First-principles data

Task: estimate the r2SCAN+SOC result for Zr2TaNbGe2 in Immm.
Answer: volume 19 Å³/atom

Task: estimate the DFT-r2SCAN result for Cd₂Zn₃Se₃Te₂ in No. 160 (under biaxial strain of -1% in the (112̄0) plane).
Answer: volume 27 Å³/atom

Q: What does r2SCAN+rVV10 give for SnWS₄ in No. 10?
A: The volume is 21 Å³/atom.

Q: What does PET-OMAD-S (machine-learned potential) give for PtCuPSe₂ in No. 36?
A: The volume is 18 Å³/atom.

Q: What does DFT-r2SCAN give for Sr2Al2O5 in C2/m?
A: The density is 4.476 g/cm³, the mean distance to the nearest neighbour is 1.942 Å, the lattice constant a is 10.38 Å, the lattice constant b is 3.808 Å, the lattice constant c is 5.986 Å and the β of the conventional cell is 104.2 °.

Q: What does DFT-r2SCAN give for LaNi₂P₂ in No. 139 (at 5 gigapascals)?
A: The change in volume is -3.837 %.

Task: estimate the DFT-r2SCAN result for ScZrSnC in No. 187.
Answer: phonon-limited resistivity at 300 K 22 μΩ cm

Task: estimate the DFT (LDA) result for Zr₂N₂Se in No. 194 (at 12 gigapascals).
Answer: lowest optical phonon at the zone centre (negative if imaginary) 91.15 cm⁻¹

Q: What does DFT-HSE06 give for BaSr₂CaTe₄ in No. 10 (under biaxial strain of +1% in the (100) plane)?
A: The calculated band gap is 2.4 eV.

Task: estimate the DFT-r2SCAN result for ordered HfS₀.₅Se₁.₅ in No. 2.
Answer: hole mass (harmonic mean over directions) 0.303 m_e

Q: What does SevenNet-0 (machine-learned potential) give for Ga5As4Sb in R3m?
A: The energy of formation is -0.3 eV/atom.

Task: estimate the PET-OMAD-S (machine-learned potential) result for ordered W₀.₅Mo₀.₅Ru in No. 123.
Answer: volume 14 Å³/atom

Task: estimate the TASK result for Hf2PbGeO8 in Cmm2.
Answer: calculated band gap 2.3 eV

Q: What does TASK give for BaNbNO₂ in No. 99?
A: The calculated smallest direct gap is 2.743 eV.

Q: What does optB88-vdW give for Sr6Ag3Al2Sn in C2 (remark: doubtful: it includes the strain energy of another functional's geometry)?
A: The energy of mixing from Sr2AgAl and Sr2AgSn in the Amm2 structure is 0.884 meV/atom.

Q: What does PBEsol+DMFT give for HfZrRu₂Sb₂ in No. 115?
A: The largest lasting moment of a d shell in the paramagnet is 0.112 μB, the largest instantaneous moment of a d shell is 1.445 μB and the mass enhancement of the quasiparticles is 1.072.

Q: What does DFT-PBEsol give for GeSi₅C₆ in No. 156?
A: The lowest optical phonon at the zone centre (negative if imaginary) is 118.8 cm⁻¹, the mean lattice thermal conductivity at 300 K is 212.3 W/(m K), the lattice thermal conductivity across the c axis at 300 K is 265.3 W/(m K) and the mean lattice thermal conductivity at 300 K with a single isotope of each element is 268.6 W/(m K).

Task: estimate the SCAN+rVV10 result for TiAg₃ in No. 194.
Answer: net moment 0.4 μB/atom

Q: What does WC give for CrB-type scandium monosilicide?
A: The density of states within about 0.2 eV of the Fermi level is 0.537 states/eV per atom and the mean Fermi velocity is 4.184 10⁵ m/s.

Q: What does optB88-vdW give for SrAgGe₃ in No. 42?
A: The volume is 23 Å³/atom.

Q: What does MS2 give for NaLi₂Au₃C₆ in No. 155?
A: The energy of formation is 0.4 eV/atom.

Task: estimate the DFT-HSE06 result for Sc₂As in No. 129.
Answer: volume 20 Å³/atom

Q: What does DFT-HSE06 give for HfZrSi in No. 194 (remark: without LO-TO splitting)?
A: The top optical phonon is 329 cm-1.

Q: What does MACE-MPA-0 (machine-learned potential) give for Heusler HfCo₂Ga?
A: The lowest optical phonon at the zone centre (negative if imaginary) is 183.4 cm⁻¹.

Q: What does MACE-MPA-0 (machine-learned potential) give for NbFeNiSi₂ in No. 119?
A: The bulk modulus is 209 GPa.

Q: What does MACE-MPA-0 (machine-learned potential) give for Fe3PtNi2 in Cmmm?
A: The energy of formation is -0.1 eV/atom.

Task: estimate the PET-OMAD-S (machine-learned potential) result for Ag₂CdPbS₂Se₂ in No. 42.
Answer: lowest optical phonon at the zone centre (negative if imaginary) 27.11 cm⁻¹

Task: estimate the SevenNet-l3i5 (machine-learned potential) result for KRbCu₂ZrTe₄ in No. 3.
Answer: bulk modulus 21 GPa

Q: What does HSE12 give for Sn3Ge2SiN8 in R3m (at 3 GPa)?
A: The calculated band gap is 2.4 eV.

Task: estimate the DFT-PBEsol result for Hf₂MoNi in No. 123.
Answer: calculated band gap 0.0 eV

Q: What does DFT-r2SCAN give for Heusler MnPd₂In (at 10 gigapascals) (remark: without LO-TO splitting)?
A: The top optical phonon is 211 cm-1.

Q: What does DFT-r2SCAN give for vanadium monoboride in No. 141?
A: The resistivity from phonons at 300 K (in the basal plane) is 13.69 μΩ cm, the resistivity from phonons at 300 K (along c) is 12.42 μΩ cm, the electron-phonon coupling constant λ is 0.233 and the electrons' mean free path at 300 K is 11.11 nm.
As measured, VB (CrB type, Cmcm) has a resistivity of 35 μΩ cm.